Computed values

When an inhibitor layer of acetic acid (bound by AcOH + OH* → C2H3O2* + H2O) on amorphous MoO3 with 4.1 OH per nm² (a model of molybdenum's native oxide) (1.46 nm² cell) is calculated with ωB97M-V//r2SCAN+rVV10 (remark: r2SCAN+rVV10 missed its lab check on layers' densities and losses; one patch of a glass that a learned potential made; the full layer is unfavourable at 200 °C and 100 Pa), the differential adsorption reaction energy per molecule, 3.4 → 4.1 molecules/nm² (negative = exothermic) is 0.47 eV.

When a free-standing 1.28 nm diameter [110] nanowire of W [Im-3m] (36 atoms per repeat, 300 K, current along the wire, by projection on atomic spheres) is calculated with r²SCAN (remark: magnetic here, unlike the bulk, perhaps spuriously; the k-mesh may miscount a channel), the fraction of the ballistic conductance carried by undercoordinated atoms is 82.0 %.

When the gas-phase dissociative ionization e⁻ + SiF2(OSiMe3) → SiF(OSiMe3)⁺ + F + 2 e⁻ is calculated with PBE0-D3(BJ)//ωB97X-D3(BJ) (remark: not checked against measurements), the 0 K thermochemical threshold energy is 13.46 eV.

We ran LDA on wurtzite AlN with Li on 8.33% of the cation sites and Ti on 16.7% of the cation sites (stress-free, one quasi-random Al36Ti8Li4N48 cell, single domain) (remark: the same calculation in r2SCAN+rVV10 missed its lab check) and found that its 33 component of the piezoelectric strain tensor d is 15.2 pm/V, its 31 component of the piezoelectric strain tensor d is -5.3 pm/V, its 15 component of the piezoelectric strain tensor d is -2.6 pm/V and its effective thin-film piezoelectric constant d33,f, clamped in plane, along c is 9.70 pm/V.

When gaseous TiHCl (name: chlorohydridotitanium) is calculated with ωB97M-V//ωB97X-D3(BJ) (remark: the singlet is spin-contaminated, so the true gap is probably about twice this), the singlet energy relative to the triplet (without ZPE) is 0.36 eV.

When the Ru interstitial in ferroelectric TaLiO3 is calculated with DD-RSH-CAM, the minimum Ru–O interatomic distance in charge state +6 is 1.85 Å, the minimum Ru–O interatomic distance in charge state +5 is 1.91 Å, the minimum Ru–O interatomic distance in charge state +4 is 1.94 Å, the minimum Ru–O interatomic distance in charge state +3 is 1.98 Å, the minimum Ru–O interatomic distance in charge state +2 is 2.06 Å and the minimum Ru–O interatomic distance in charge state 0 is 2.05 Å.

We ran LAK on r2SCAN geometries on an O atom (bonded to 1 In, 1 Ga and 2 Zn; 3.65 Å from the defect) at interstitial H (charge -1; as a hydroxyl; nearest metals Ga at 2.3 Å, In at 2.7 Å, In at 2.7 Å, Zn at 3.1 Å and In at 3.2 Å) in amorphous multicomponent oxide with In, Ga and Zn cations in a mole ratio of 3:1:2 (remark: such values missed their lab check; a learned potential made the glass; metals trap two of the electrons, and in HSE06 such forms are almost never as stable as charge +1; includes a lasting rearrangement of the glass) and found that its C_Q(¹⁷O) is 2.36 MHz.

When PtCl(CO)2 dissociation into PtCl(CO) and CO on the Si-terminated (011) surface of PtSi (lattice axes b < a < c) is calculated with harmonic transition-state theory on RPBE//rev-vdW-DF2 (remark: a bond is so stretched that an adsorbate may be little more than its pieces; the barrier may be too low, as DFT didn't follow the whole path), the decadic logarithm of the forward rate coefficient in s⁻¹ at 200 °C is 7.9, the decadic logarithm of the forward rate coefficient in s⁻¹ at 300 °C is 8.8 and the decadic logarithm of the forward rate coefficient in s⁻¹ at 400 °C is 9.5.